DFT results

According to CCSD(T)//ωB97X-D3(BJ), the gas-phase dissociation GeCl2(OH)2 → GeCl(OH)2 + Cl (remark: not checked against measurements) has a BDE(0 K) of 4.04 eV.